Computed values

trigonal Rh2Ir7 [P-31m, no. 162] by GGA-PBEsol -> compression modulus 368 GPa